| crystal | space group | functional | theoretical electronic band gap [eV] |
|---|---|---|---|
| BaAg2VTeS2Se | P1, triclinic | LDA | 0.00 |